Computed values

| Formula | Symmetry | Method | Result |
|---|---|---|---|
| chalcopyrite copper indium sulfide | I-42d | DFT-r2SCAN | distance to the next valence band 0.00 eV |
| PdLaBa2O6 | Fm-3m | DFT-r2SCAN | reflectance (450 nm) 25 %; reflectance (550 nm) 19 %; reflectance (633 nm) 15 %; reflectance (650 nm) 15 % |
| C$_{16}$H$_{26}$N$_2$O$_7$ | P1 | r²SCAN+rVV10 | electron density of states mass 13 m_e; effective density of conduction states at 300 K 1.2e+21 per cm³; distance to the next conduction band 0.49 eV; hole density of states mass 22 m_e; effective density of valence states at 300 K 2.5e+21 per cm³; distance to the next valence band 0.31 eV |
| CuGa2Se4 | P-42m | DFT-r2SCAN | unscreened plasma energy of free electrons 2.63 eV; least unscreened plasma energy over polarisations 1.78 eV; lowest plasmon 1.38 eV; width of clear window above plasmon 0.00 eV; sunlight absorbed by an opaque piece 72 %; daylight through a 10 nm film 83 % |
| TlBS$_2$ | R-3m | DFT-r2SCAN | bulk over shear modulus 1.88; longitudinal sound speed 2.63 km/s; transverse sound speed 1.47 km/s; mean sound speed 1.63 km/s; Debye temperature 175 K; minimum lattice thermal conductivity 0.40 W/(m K) |
| Ba2AmTiO6 | Fm-3m | DFT-r2SCAN | nearest neighbours (Ti–O) 1.98 Å; nearest neighbours (Am–O) 2.21 Å; nearest neighbours (Ba–O) 2.96 Å |
| Ta$_2$CN | P4/mmm | DFT-r2SCAN | interband ε2 (3 eV) 3.7; interband ε2 (5 eV) 8.0 |
| rhenium pentabromide | P-1 | r²SCAN+rVV10 | resistivity times mean free path along worst axis 117 ×10⁻¹⁶ Ω m²; spin polarisation of current 100 % |
| MgTi$_4$InC$_2$ | P-6m2 | DFT-r2SCAN | reflectance (450 nm) 40 %; reflectance (550 nm) 49 %; reflectance (633 nm) 46 %; reflectance (650 nm) 45 % |
| Ba$_3$LaBiS$_6$ | R-3c | r²SCAN+rVV10 | distance to the next valence band 0.00 eV |
| Mg4Pt2InSi | P-6m2 | DFT-r2SCAN | mean Bader charge (Mg) 1.55 e; mean Bader charge (Pt) -2.99 e; mean Bader charge (In) 0.01 e; mean Bader charge (Si) -0.25 e |
| Zr$_3$RhPd$_2$Zn$_3$ | P-62m | DFT-r2SCAN | electrons per atom (filled shells, Zn 3d) 9.9; band centre from the Fermi level (filled shells, Zn 3d) -7.25 eV |
| AgZnGaSe$_3$ | Cm | r²SCAN+rVV10 | energy above hull 21 meV/atom; cohesive energy 3.26 eV/atom; density 5.58 g/cm³ |
| Fe4CoRh | C2/m | DFT-r2SCAN | log moment slope with log volume 0.40; hydrostatic bulk modulus 196 GPa |
| NpMn2Ge2 | I4/mmm | DFT-r2SCAN | mean Bader charge (Np) 1.38 e; mean Bader charge (Mn) 0.42 e; mean Bader charge (Ge) -1.11 e |
| MgMn$_3$TiO$_8$ | Cm | r²SCAN+U | theoretical band gap 1.33 eV |